Sr3Au2Sn3Pb [P1], Cm order with 67% unlike pairs by optB88-vdW (remark: doubtful: it includes the strain energy of another functional's geometry) → energy relative to the Cm ordering with 33% unlike pairs -6.694 meV/atom